Relaxed structures from a DFT study of an O vacancy near the interface of amorphous SiO2 on monolayer MoS2

They can include metastable forms and reference structures, such as a clean host or a free molecule. Learned potentials proposed many of the starting structures, and made any amorphous part.

A periodic cell (H8Mo16O85S32Si41, charge +2), relaxed in HSE06+D3(BJ):
182
Lattice="12.6898 0 0 0 10.9897 0 0 0 22.2049" pbc="T T T"
S 0.611 0.005 1.297
S 3.789 0.005 1.281
S 6.968 0.005 1.287
S 10.143 0.001 1.295
S 5.384 2.745 1.283
S 8.561 2.749 1.295
S 2.201 2.752 1.285
S 11.724 2.752 1.295
S 0.616 5.5 1.295
S 3.789 5.49 1.284
S 6.975 5.494 1.306
S 10.152 5.497 1.312
S 2.203 8.246 1.301
S 5.385 8.248 1.288
S 8.559 8.24 1.295
S 11.712 8.239 1.31
Mo 0.622 1.837 2.828
Mo 3.792 1.837 2.816
Mo 6.969 1.834 2.826
Mo 10.142 1.832 2.834
Mo 2.205 4.58 2.825
Mo 5.378 4.574 2.819
Mo 8.563 4.575 2.838
Mo 11.73 4.581 2.836
Mo 0.618 7.327 2.835
Mo 3.796 7.327 2.817
Mo 6.971 7.332 2.828
Mo 10.137 7.325 2.846
Mo 2.207 10.084 2.826
Mo 5.377 10.084 2.82
Mo 8.551 10.075 2.824
Mo 11.722 10.075 2.838
S 5.378 8.245 4.349
S 0.624 0.007 4.37
S 3.789 0.015 4.353
S 6.964 0.003 4.362
S 2.211 2.749 4.363
S 5.377 2.748 4.36
S 8.554 2.743 4.373
S 11.731 2.753 4.362
S 0.625 5.495 4.373
S 3.796 5.495 4.355
S 6.964 5.493 4.361
S 10.141 5.49 4.38
S 2.213 8.248 4.36
S 8.546 8.249 4.373
S 11.725 8.243 4.379
S 10.129 10.987 4.365
H 5.11 9.185 6.568
O 11.192 1.308 7.058
H 11.725 6.586 7.102
O 4.91 9.954 7.105
H 10.779 0.506 7.385
O 10.991 3.871 7.703
O 10.996 6.553 7.725
H 10.252 8.362 7.854
Si 11.712 2.465 8.044
O 0.655 2.636 7.953
O 9.75 9.179 7.988
O 7.271 9.91 8.335
Si 5.682 10.152 8.5
Si 10.841 5.199 8.62
O 5.351 0.651 9.018
O 3.132 2.101 8.968
Si 8.488 9.082 8.991
Si 1.567 2.28 9.252
O 9.373 5.265 9.287
O 8.079 7.552 9.293
O 11.385 2.101 9.614
O 5.497 3.163 9.597
O 6.681 5.379 9.577
O 5.165 9.106 9.62
Si 4.567 1.864 9.695
O 12.013 5.118 9.732
O 0.96 0.875 9.857
Si 8.098 6.069 9.88
O 4.153 5.274 10.333
O 1.31 3.442 10.374
Si 5.579 4.547 10.403
O 1.69 6.037 10.366
O 8.824 9.739 10.434
Si 12.177 1.028 10.53
Si 0.611 4.869 10.652
O 11.271 10.686 10.662
Si 3.109 6.195 11.111
O 3.566 7.714 11.092
Si 4.476 9.014 11.054
O 4.361 1.686 11.3
Si 9.786 10.65 11.307
O 9.218 1.191 11.377
O 3.492 10.26 11.37
O 8.154 5.968 11.505
O 5.872 4.391 12.01
O 10.6 6.046 11.977
O 12.49 1.528 12.055
O 0.216 5.049 12.239
O 5.634 8.981 12.205
Si 3.751 0.576 12.287
O 9.332 3.66 12.384
Si 9.254 5.287 12.435
O 7.114 2.231 12.585
Si 8.732 2.166 12.566
O 12.597 7.712 12.59
O 0.85 10.137 12.613
O 2.949 5.77 12.682
Si 11.966 6.241 12.79
O 2.387 1.183 12.925
O 9.815 10.099 12.852
Si 0.843 0.73 12.98
Si 6.184 3.385 13.217
Si 0.77 8.765 13.437
O 4.784 0.115 13.456
Si 5.843 9.879 13.532
O 2.221 8.113 13.734
O 7.345 10.431 13.684
O 9.146 1.383 13.958
O 4.866 2.839 13.989
O 9.038 5.691 13.988
Si 2.774 6.617 14.032
Si 8.883 10.759 14.008
O 11.579 6.236 14.376
O 0.266 0.869 14.503
O 7.062 4.035 14.455
O 4.228 6.702 14.741
O 5.593 8.978 14.846
O 0.139 9.213 14.903
Si 10.117 6.214 15.039
O 1.728 5.952 15.101
Si 4.358 2.912 15.519
O 9.272 10.181 15.479
O 3.08 3.853 15.597
Si 0.431 10.652 15.552
O 9.464 7.564 15.652
Si 4.847 7.839 15.685
O 3.962 1.452 16.086
Si 7.035 3.846 16.051
Si 2.023 4.861 16.239
O 1.88 10.746 16.207
O 10.33 5.178 16.289
Si 9.101 8.915 16.45
O 5.504 3.581 16.469
O 3.66 8.525 16.548
O 7.877 2.537 16.578
O 0.752 3.927 16.687
O 12.004 10.967 16.74
O 5.891 7.178 16.751
O 7.765 5.075 16.876
Si 2.889 0.721 17.028
O 7.674 8.958 17.222
Si 11.326 1.127 17.525
Si 9.274 5.029 17.465
O 2.55 5.513 17.639
O 10.245 8.934 17.635
O 9.788 1.148 17.71
O 2 1.823 17.808
Si 8.625 2.296 17.981
Si 0.928 2.992 17.998
Si 6.492 8.086 17.952
Si 3.682 9.118 18.049
O 3.609 10.736 18.079
O 12.152 2.253 18.21
O 9.426 3.683 18.335
O 9.64 6.352 18.472
O 5.19 8.796 18.63
Si 10.698 7.883 18.74
O 12.277 7.744 18.751
O 2.343 8.537 18.768
O 7.783 1.683 19.183
Si 2.28 5.2 19.222
O 7.253 7.325 19.178
O 1.295 3.887 19.27
H 7.048 2.123 19.609
Si 1.063 7.91 19.551
Si 8.642 6.878 19.82
O 3.693 4.945 19.938
O 1.468 6.404 19.93
O 9.795 8.014 20.089
O 0.617 8.878 20.744
O 8.524 5.646 20.791
H 3.753 5.046 20.894
H 7.898 5.578 21.534
H 1.219 9.047 21.476

A periodic cell (H8Mo16O85S32Si41, charge +1, net moment 1 μB), relaxed in HSE06+D3(BJ):
182
Lattice="12.6898 0 0 0 10.9897 0 0 0 22.2049" pbc="T T T"
S 0.783 0.074 1.547
S 3.952 0.075 1.54
S 7.126 0.074 1.537
S 10.305 0.067 1.538
S 2.37 2.826 1.541
S 5.546 2.82 1.538
S 8.721 2.816 1.538
S 11.892 2.821 1.538
S 0.789 5.573 1.545
S 3.956 5.563 1.543
S 7.135 5.56 1.54
S 10.312 5.566 1.546
S 5.544 8.314 1.541
S 8.723 8.321 1.542
S 2.377 8.314 1.576
S 11.881 8.31 1.554
Mo 0.788 1.906 3.078
Mo 3.959 1.908 3.073
Mo 7.133 1.904 3.075
Mo 10.304 1.901 3.075
Mo 5.544 4.648 3.076
Mo 8.724 4.644 3.075
Mo 2.373 4.653 3.084
Mo 11.893 4.655 3.075
Mo 0.78 7.397 3.09
Mo 3.965 7.389 3.082
Mo 7.14 7.397 3.068
Mo 10.299 7.397 3.083
Mo 8.711 10.144 3.073
Mo 11.888 10.145 3.083
Mo 2.372 10.158 3.088
Mo 5.541 10.152 3.076
S 0.782 0.079 4.623
S 3.958 0.088 4.613
S 7.128 0.075 4.613
S 10.288 0.064 4.599
S 2.374 2.818 4.617
S 5.546 2.819 4.614
S 8.722 2.815 4.615
S 11.893 2.829 4.596
S 0.782 5.564 4.625
S 3.963 5.561 4.62
S 7.137 5.564 4.608
S 10.301 5.561 4.613
S 2.375 8.316 4.62
S 5.557 8.307 4.596
S 8.709 8.313 4.612
S 11.882 8.314 4.625
H 4.859 8.815 6.753
O 11.182 1.364 7.087
H 11.876 6.696 7.258
O 4.587 9.533 7.33
H 10.782 0.569 7.444
O 11.004 3.955 7.673
H 10.219 8.282 7.681
O 9.675 9.084 7.707
O 11.079 6.632 7.789
O 0.66 2.72 7.91
Si 11.72 2.553 8.024
O 7.176 9.809 7.964
Si 5.643 10.069 8.417
Si 10.862 5.253 8.633
O 5.301 0.636 8.673
Si 8.405 9.049 8.698
O 3.122 2.127 8.869
O 8.006 7.543 9.128
Si 1.566 2.31 9.198
O 9.365 5.31 9.229
Si 4.584 1.802 9.501
O 5.541 3.091 9.47
O 6.654 5.36 9.504
O 11.409 2.209 9.598
O 0.939 0.891 9.748
O 12.01 5.116 9.763
Si 8.06 6.092 9.793
O 5.51 9.283 9.821
O 8.733 9.832 10.071
Si 5.574 4.467 10.3
O 4.092 5.087 10.274
Si 12.154 1.037 10.428
O 1.317 3.43 10.362
O 1.678 6.016 10.432
O 11.204 10.719 10.399
Si 0.6 4.841 10.693
O 3.714 7.6 10.697
Si 3.163 6.148 11.034
Si 4.539 8.912 11.028
Si 9.698 10.677 11.004
O 9.135 1.215 11.114
O 4.43 1.485 11.083
O 3.46 10.086 11.292
O 8.146 6.048 11.414
O 5.9 4.33 11.896
O 12.443 1.426 11.98
O 10.581 5.95 12.005
Si 3.751 0.457 12.111
O 9.174 3.636 12.194
O 0.206 4.965 12.281
O 5.474 8.726 12.346
O 7.014 2.109 12.408
Si 8.633 2.12 12.354
Si 9.169 5.258 12.361
O 0.759 10.039 12.513
O 9.704 10.052 12.509
O 2.376 1.109 12.641
O 3.138 5.915 12.65
O 12.535 7.581 12.762
Si 0.855 0.636 12.851
Si 11.91 6.099 12.897
Si 6.101 3.259 13.075
O 4.755 0.047 13.32
Si 0.721 8.732 13.449
Si 5.776 9.795 13.521
O 7.289 10.322 13.513
O 9.09 1.301 13.701
O 4.705 2.749 13.729
O 2.226 8.174 13.689
Si 8.842 10.678 13.734
O 8.895 5.564 13.92
Si 2.793 6.69 14.017
O 0.477 0.853 14.406
O 6.935 3.824 14.364
O 11.439 5.958 14.449
O 1.624 5.96 14.903
O 4.145 6.799 14.912
O 5.543 9.068 14.937
O 0.116 9.246 14.886
Si 9.939 6 15.058
O 9.335 10.056 15.132
Si 4.118 2.809 15.234
O 2.903 3.836 15.268
Si 0.33 10.708 15.531
O 9.371 7.434 15.552
O 3.571 1.379 15.741
Si 4.822 7.937 15.823
Si 6.826 3.591 15.957
Si 1.849 4.79 15.996
Si 9.207 8.881 16.207
O 5.263 3.325 16.267
O 9.967 4.978 16.311
O 11.751 0.184 16.42
O 7.668 2.276 16.458
O 0.567 3.877 16.464
O 1.619 10.729 16.486
O 3.68 8.665 16.716
O 7.422 4.828 16.831
O 5.934 7.362 16.876
Si 2.706 0.828 16.978
O 7.863 9.096 17.088
O 10.514 8.981 17.183
O 2.435 5.422 17.373
Si 8.904 4.862 17.519
Si 11.187 0.857 17.727
O 9.614 1 17.743
O 1.944 2.025 17.751
Si 8.383 2.07 17.899
Si 0.679 3.028 17.855
Si 6.668 8.362 17.932
O 3.67 0.05 18.003
Si 3.878 9.44 18.122
O 12.032 2.135 18.181
O 9.069 3.473 18.335
O 9.202 6.099 18.494
O 5.459 9.285 18.53
Si 11.1 9.024 18.645
O 12.672 8.859 18.751
H 6.688 0.934 18.863
Si 1.994 5.335 18.941
O 7.381 1.567 19.047
O 0.951 4.076 19.051
O 2.736 8.867 19.114
O 7.407 7.76 19.235
O 1.254 6.697 19.365
Si 8.861 7.175 19.646
Si 1.303 8.286 19.595
O 10.089 8.302 19.645
O 3.262 5.176 19.918
H 3.728 4.343 19.98
O 8.873 6.567 21.115
O 0.963 8.767 21.076
H 8.092 6.196 21.535
H 1.581 8.606 21.803

A periodic cell (H8Mo16O85S32Si41), relaxed in HSE06+D3(BJ):
182
Lattice="12.6898 0 0 0 10.9897 0 0 0 22.2049" pbc="T T T"
S 0.83 0.142 1.481
S 4.001 0.144 1.472
S 7.176 0.142 1.474
S 10.352 0.136 1.477
S 2.416 2.896 1.475
S 5.597 2.89 1.474
S 8.771 2.885 1.477
S 11.939 2.89 1.476
S 0.835 5.64 1.482
S 4.006 5.632 1.48
S 7.184 5.628 1.48
S 10.361 5.633 1.486
S 2.428 8.38 1.511
S 5.595 8.382 1.477
S 8.772 8.391 1.482
S 11.929 8.377 1.489
Mo 0.836 1.973 3.014
Mo 4.007 1.978 3.005
Mo 7.182 1.972 3.013
Mo 10.354 1.97 3.015
Mo 2.421 4.721 3.019
Mo 5.593 4.717 3.014
Mo 8.773 4.714 3.017
Mo 11.941 4.722 3.016
Mo 0.828 7.465 3.026
Mo 4.014 7.458 3.019
Mo 7.19 7.466 3.007
Mo 10.348 7.466 3.022
Mo 2.42 10.225 3.02
Mo 5.589 10.221 3.011
Mo 8.759 10.212 3.013
Mo 11.937 10.212 3.02
S 10.338 0.131 4.538
S 4.005 0.16 4.542
S 5.593 2.886 4.549
S 11.942 2.894 4.538
S 7.185 5.634 4.548
S 5.605 8.378 4.532
S 0.832 0.146 4.558
S 7.174 0.143 4.551
S 2.423 2.886 4.551
S 8.769 2.882 4.554
S 0.832 5.633 4.561
S 4.011 5.63 4.557
S 10.352 5.63 4.555
S 2.423 8.386 4.555
S 8.759 8.382 4.552
S 11.932 8.382 4.562
H 4.829 8.96 6.631
O 11.284 1.352 7.065
O 4.576 9.683 7.211
H 10.697 0.657 7.364
H 11.899 6.698 7.358
O 10.991 3.942 7.69
H 10.178 8.263 7.697
O 9.618 9.054 7.7
O 11.072 6.616 7.835
O 0.675 2.742 7.946
Si 11.738 2.551 8.036
O 7.134 9.79 7.975
Si 5.593 10.066 8.397
Si 10.841 5.229 8.668
Si 8.36 9.026 8.708
O 5.303 0.617 8.778
O 3.115 2.1 8.937
O 7.971 7.519 9.14
Si 1.554 2.286 9.241
O 9.337 5.292 9.241
O 5.519 3.093 9.534
Si 4.577 1.796 9.584
O 11.39 2.178 9.593
O 6.626 5.345 9.559
O 0.909 0.856 9.733
O 5.36 9.139 9.693
O 11.988 5.07 9.793
Si 8.036 6.076 9.823
O 8.687 9.815 10.075
O 4.077 5.096 10.347
Si 12.127 0.994 10.424
O 1.286 3.386 10.418
Si 5.552 4.463 10.381
O 11.153 10.695 10.384
O 1.65 5.969 10.471
Si 0.569 4.801 10.743
O 3.623 7.592 10.845
Si 4.501 8.899 11.015
Si 9.651 10.664 11.01
O 9.079 1.198 11.108
Si 3.114 6.115 11.127
O 4.432 1.506 11.167
O 3.47 10.114 11.271
O 8.139 6.043 11.438
O 12.425 1.364 11.972
O 5.874 4.326 11.974
O 10.568 5.949 12.011
Si 3.737 0.45 12.158
O 9.167 3.619 12.153
O 0.167 4.939 12.321
O 5.538 8.781 12.255
Si 8.615 2.112 12.363
Si 9.167 5.235 12.372
O 6.999 2.121 12.466
O 0.793 9.996 12.542
O 9.669 10.04 12.508
O 2.351 1.097 12.654
O 3.058 5.838 12.729
O 12.528 7.57 12.777
Si 0.835 0.598 12.873
Si 11.886 6.098 12.924
Si 6.089 3.258 13.165
O 4.716 -0.001 13.368
Si 0.704 8.71 13.511
Si 5.785 9.775 13.511
O 7.275 10.358 13.536
O 9.106 1.299 13.694
O 4.703 2.731 13.828
O 2.182 8.097 13.789
Si 8.84 10.678 13.757
O 8.897 5.49 13.929
Si 2.733 6.605 14.114
O 0.437 0.844 14.405
O 6.926 3.831 14.44
O 11.411 5.974 14.466
O 5.558 8.946 14.862
O 0.071 9.261 14.909
O 1.575 5.859 14.993
O 4.114 6.714 14.964
Si 9.906 6.008 15.071
O 9.338 10.052 15.135
Si 4.13 2.78 15.349
O 2.892 3.778 15.396
O 9.275 7.438 15.465
Si 0.248 10.734 15.57
O 3.614 1.337 15.847
Si 4.826 7.882 15.818
Si 6.851 3.605 16.044
Si 1.783 4.692 16.107
Si 9.221 8.862 16.208
O 9.964 5.016 16.337
O 11.684 0.232 16.422
O 5.287 3.321 16.354
O 7.726 2.315 16.521
O 1.571 10.752 16.491
O 0.518 3.752 16.559
O 3.695 8.669 16.666
O 7.436 4.86 16.9
O 5.936 7.336 16.881
Si 2.68 0.791 17.046
O 10.522 8.853 17.145
O 7.845 9.098 17.053
O 2.335 5.366 17.476
Si 8.933 4.917 17.574
O 9.626 1.012 17.837
O 1.974 2.005 17.84
Si 11.183 0.594 17.923
Si 6.678 8.358 17.923
Si 8.462 2.11 17.965
Si 0.615 2.893 17.965
Si 3.852 9.361 18.121
O 3.595 10.954 18.078
O 12.073 1.912 18.342
O 9.12 3.536 18.393
O 9.251 6.174 18.513
O 5.437 9.239 18.528
Si 11.135 9.277 18.589
O 12.67 8.743 18.681
H 6.831 0.947 18.988
Si 1.903 5.24 19.046
O 7.401 1.706 19.115
O 0.853 3.988 19.137
O 2.731 8.687 19.065
O 7.445 7.802 19.229
O 1.211 6.602 19.539
Si 8.959 7.329 19.613
Si 1.246 8.217 19.558
O 10.096 8.505 19.608
H 3.724 4.228 19.859
O 3.194 5.012 19.991
O 0.971 8.831 21.02
O 8.971 6.737 21.107
H 8.242 6.182 21.389
H 1.637 8.693 21.702

A periodic cell (H16Mo32O171S64Si82, charge +2), relaxed in HSE06+D3(BJ):
365
Lattice="12.6898 10.9897 0 -12.6898 10.9897 0 0 0 22.2049" pbc="T T T"
S -0.934 2.878 1.425
S 2.232 2.88 1.417
S -5.692 5.609 1.444
S -2.506 5.615 1.449
S 0.651 5.624 1.438
S 3.819 5.614 1.426
S -7.272 8.358 1.423
S -4.095 8.365 1.438
S -0.94 8.356 1.449
S 5.408 8.361 1.426
S 8.592 8.357 1.414
S -12.045 11.114 1.418
S -8.868 11.113 1.408
S -5.688 11.108 1.419
S -2.513 11.1 1.43
S 0.651 11.108 1.44
S 3.817 11.112 1.428
S 6.992 11.115 1.42
S 10.172 11.111 1.419
S -4.095 13.847 1.421
S -7.274 13.856 1.413
S -0.926 13.852 1.428
S 2.237 13.859 1.429
S 5.413 13.859 1.429
S 8.587 13.86 1.429
S -5.685 16.597 1.423
S -2.502 16.599 1.432
S 0.657 16.602 1.428
S 3.825 16.597 1.427
S -0.941 19.346 1.432
S 2.239 19.35 1.433
S 2.245 8.36 1.473
Mo 7.009 7.444 2.949
Mo 8.581 10.19 2.948
Mo -8.866 12.945 2.943
Mo 0.654 1.954 2.955
Mo -4.098 4.695 2.973
Mo -0.929 4.702 2.975
Mo 2.24 4.7 2.968
Mo 5.409 4.693 2.952
Mo -5.684 7.448 2.965
Mo -2.521 7.444 2.984
Mo 0.648 7.444 2.986
Mo 3.833 7.434 2.972
Mo -10.453 10.203 2.95
Mo -7.284 10.201 2.95
Mo -4.109 10.191 2.965
Mo -0.933 10.191 2.978
Mo 2.241 10.203 2.981
Mo 5.409 10.198 2.96
Mo 11.754 10.193 2.96
Mo -5.69 12.94 2.955
Mo -2.516 12.935 2.965
Mo 0.656 12.94 2.97
Mo 3.826 12.944 2.963
Mo 7 12.942 2.964
Mo 10.172 12.94 2.962
Mo -4.095 15.679 2.957
Mo -0.927 15.686 2.964
Mo 2.241 15.688 2.969
Mo 5.408 15.687 2.97
Mo -2.52 18.431 2.964
Mo 0.648 18.434 2.963
Mo 3.827 18.43 2.957
S -0.926 2.869 4.487
S 2.243 2.861 4.494
S -5.689 5.614 4.505
S -2.52 5.608 4.517
S 0.655 5.609 4.519
S 3.834 5.602 4.504
S -7.279 8.363 4.48
S -4.113 8.366 4.513
S -0.937 8.363 4.523
S 2.248 8.363 4.515
S 5.428 8.353 4.48
S 8.582 8.362 4.493
S -12.036 11.112 4.494
S -8.873 11.126 4.476
S -5.701 11.112 4.495
S -2.532 11.103 4.496
S 0.653 11.115 4.517
S 3.829 11.123 4.502
S 7.001 11.106 4.495
S 10.158 11.1 4.484
S 8.59 13.85 4.506
S -7.281 13.853 4.489
S -4.103 13.851 4.498
S -0.929 13.86 4.492
S 2.243 13.857 4.507
S 5.413 13.854 4.505
S -5.686 16.598 4.485
S -2.52 16.597 4.498
S 0.651 16.606 4.507
S 3.826 16.607 4.505
S -0.936 19.352 4.501
S 2.24 19.359 4.49
H 5.058 9.068 6.636
H -7.788 9.23 6.57
O -1.382 1.334 7.042
O -1.551 12.291 7.076
H -0.865 17.586 7.126
H -0.804 6.651 7.233
O 4.831 9.823 7.185
O -7.995 9.951 7.171
H -1.931 11.481 7.423
H 10.818 11.562 7.358
O -1.642 3.912 7.687
H -2.478 8.361 7.745
O -1.7 14.87 7.657
O -1.623 17.553 7.713
O -1.585 6.594 7.787
O -3.026 9.156 7.815
H -2.389 19.312 7.77
O 9.783 9.136 7.861
O 0.64 13.609 7.89
Si -0.914 2.511 8.031
O 0.717 2.701 7.97
Si -0.992 13.462 8.021
O -5.532 9.824 8.16
O 7.323 9.922 8.156
Si -7.088 10.116 8.486
Si 5.75 10.165 8.457
Si -1.796 5.219 8.638
Si -1.818 16.189 8.589
Si -4.277 9.065 8.835
Si 8.508 9.064 8.846
O 5.415 11.688 8.862
O 3.109 13.005 8.857
O -9.519 13.112 8.993
O -7.333 11.606 9.052
O -3.286 5.286 9.242
O -4.632 7.537 9.204
O 8.068 7.54 9.153
Si 1.555 13.217 9.178
O -3.297 16.272 9.229
Si 1.605 2.3 9.274
O -5.963 5.321 9.509
O 5.387 14.201 9.487
O -6.004 16.374 9.542
O -1.279 2.122 9.584
O -7.528 9.07 9.636
Si 4.558 12.837 9.574
O -1.289 13.14 9.602
O -7.114 14.115 9.597
O 5.425 9.204 9.711
Si -8.087 12.847 9.717
O -0.64 16.07 9.69
O 0.978 0.877 9.817
O -0.67 5.074 9.786
Si -4.578 6.068 9.825
O 0.924 11.823 9.773
Si -4.582 17.074 9.81
O -3.95 9.807 10.23
O 4.134 5.176 10.263
O 8.835 9.709 10.295
O 1.344 14.379 10.311
Si 5.584 15.544 10.342
O 4.227 16.393 10.337
O 1.328 3.422 10.43
O 1.678 6.012 10.386
Si -7.09 15.521 10.373
O 1.722 16.967 10.354
Si -0.506 1.015 10.473
O -1.488 10.702 10.519
O 11.27 10.675 10.547
Si -0.533 12.003 10.479
Si 0.642 15.8 10.617
Si 0.612 4.844 10.721
O 3.645 7.67 10.796
Si 3.145 6.181 11.021
Si -8.271 9.026 11.048
Si 4.541 8.961 11.013
Si -2.985 10.677 11.145
Si 3.113 17.218 11.125
O 3.429 18.774 11.07
Si 9.779 10.625 11.185
O -3.543 12.21 11.227
O 4.378 12.598 11.167
O 3.516 10.176 11.291
O -9.206 10.319 11.315
O 9.183 12.142 11.25
O -8.309 12.706 11.323
O -4.525 6.003 11.445
O -4.489 17.011 11.432
O 5.9 15.309 11.928
O -2.04 17.019 11.911
O -0.227 1.477 12.01
O -2.096 5.936 12.021
O -0.206 12.457 12.005
O -6.806 15.43 11.983
O -7.144 8.949 12.217
Si 3.768 11.505 12.175
O 0.242 15.976 12.2
O -3.478 3.611 12.253
O 0.228 5.006 12.307
O 5.561 8.813 12.277
Si -8.952 11.588 12.284
O -3.368 14.651 12.255
Si -3.405 16.274 12.349
Si -3.496 5.237 12.404
Si 8.658 13.096 12.444
O 0.764 10.069 12.534
O 7.037 13.092 12.459
Si -3.979 13.159 12.459
O -5.594 13.26 12.529
O 3.075 5.876 12.618
O -0.025 18.652 12.565
O 0.872 21.093 12.595
O -0.159 7.614 12.74
O -2.972 10.081 12.658
O 9.813 10.064 12.722
O 2.998 16.799 12.7
Si -0.68 17.186 12.746
O 2.39 12.092 12.767
Si -0.776 6.135 12.914
Si 0.848 11.645 12.923
Si -11.865 11.691 12.944
O -10.334 12.189 12.889
Si 6.109 14.245 13.112
Si -6.5 14.414 13.191
O 4.828 11.074 13.331
Si 0.797 19.725 13.435
Si 0.706 8.757 13.462
Si 5.829 9.818 13.517
Si -6.89 9.865 13.527
O -7.965 11.085 13.467
O 7.359 10.31 13.615
O -5.402 10.455 13.581
O 2.215 8.178 13.67
O -3.55 12.344 13.813
O 9.104 12.322 13.83
O 4.718 13.75 13.783
O 2.243 19.097 13.782
Si -3.839 10.732 13.871
Si 8.89 10.705 13.898
O -3.615 16.635 13.91
O -3.777 5.561 13.952
Si 2.783 6.694 13.966
O -7.818 13.854 13.956
Si 2.782 17.592 14.087
O -1.082 17.176 14.32
O 6.957 14.801 14.399
O -5.633 15.073 14.421
O 0.222 0.85 14.453
O -1.251 6.034 14.467
O 0.398 11.837 14.457
O 4.176 6.769 14.789
O -7.097 8.962 14.839
O 4.211 17.677 14.847
O 1.665 5.967 14.908
O 5.55 9.039 14.895
O 0.088 9.242 14.892
O 0.128 20.191 14.879
Si -2.549 17.166 14.97
Si -2.753 6.061 15.086
O 1.674 16.903 15.071
O -3.417 10.091 15.274
Si 4.144 13.757 15.299
O 9.358 10.161 15.358
O 2.894 14.736 15.377
O 3.086 3.937 15.513
Si -12.271 10.648 15.516
Si -8.335 13.971 15.484
O -3.198 18.544 15.513
O -3.388 7.462 15.568
Si 0.298 10.69 15.592
Si -7.822 7.853 15.745
Si 4.82 7.887 15.739
O 3.697 12.29 15.783
Si 6.837 14.575 15.991
Si -5.637 14.877 16.023
Si 1.952 4.908 16.078
O -10.807 10.774 16.129
O -8.774 12.53 16.068
Si 1.893 15.717 16.153
O -2.341 16.185 16.249
O -2.69 5.007 16.32
Si -3.54 8.88 16.328
Si 9.2 8.897 16.339
O 5.282 14.326 16.315
O 1.688 10.665 16.406
O -7.184 14.636 16.43
O 0.695 3.938 16.476
O 7.659 13.234 16.492
O -4.785 13.582 16.512
O -9.011 8.586 16.571
O 3.676 8.566 16.648
O -0.881 11.116 16.577
O 0.609 14.831 16.647
O 12.013 10.976 16.71
O 5.915 7.234 16.76
O -6.757 7.273 16.829
O -4.899 16.119 16.831
O -5.23 4.795 16.873
Si 2.779 11.703 16.972
Si -9.858 11.777 16.979
O 7.796 8.97 17.138
O -4.943 9.069 17.141
O -2.286 8.905 17.323
Si 11.245 12.127 17.41
Si -3.39 16.024 17.431
Si -3.739 4.863 17.534
O 2.413 5.612 17.463
O 2.517 16.335 17.527
O -2.314 19.867 17.491
O 9.714 11.998 17.614
O 1.874 1.869 17.714
O 2.046 12.908 17.749
Si 0.808 3.062 17.829
O -2.955 12.154 17.772
Si 6.595 8.164 17.901
Si 8.436 13.045 17.884
Si -4.044 13.303 17.928
O -0.676 2.344 18.022
Si -6.106 8.26 17.962
O 3.698 10.872 18.002
Si -1.418 11.718 17.964
Si 0.77 13.878 17.977
Si -8.966 9.222 18.053
Si 3.824 9.267 18.102
O -9.146 10.836 18.062
O -3.534 3.438 18.305
O -0.539 13.024 18.338
O -3.253 14.707 18.313
O -2.978 17.358 18.44
O -3.471 6.053 18.546
O -7.434 9.001 18.59
O 5.379 8.994 18.578
O -0.116 8.335 18.7
O -0.309 18.739 18.722
Si -1.887 18.867 18.654
Si -1.601 8.984 18.775
O 2.417 19.594 18.81
Si 2.152 5.303 19.049
O 2.638 8.691 19.018
O 7.493 12.389 18.996
O -5.175 12.971 19.024
O 1.152 3.994 19.08
O 7.339 7.383 19.13
O -1.401 10.57 19.11
Si 2.247 16.049 19.117
O -5.333 7.659 19.243
O 1.151 14.851 19.211
H 4.107 4.306 19.545
Si 1.167 18.859 19.541
Si 1.223 8.129 19.603
Si -3.856 7.135 19.689
H 4.067 14.905 19.726
O 3.534 5.018 19.826
O 1.431 6.529 19.771
O -2.653 8.231 19.764
O 1.612 17.35 19.824
Si -3.957 17.94 19.77
H 7.7 12.431 19.93
H -4.935 12.614 19.878
O 3.615 15.728 19.904
O -2.8 19.084 19.988
O -4.067 16.796 20.844
O 0.704 19.7 20.823
O 0.875 8.875 20.978
O -3.959 6.449 21.131
H -4.811 6.172 21.476
H -4.749 16.727 21.53
H 1.308 19.789 21.57
H 1.506 8.822 21.705
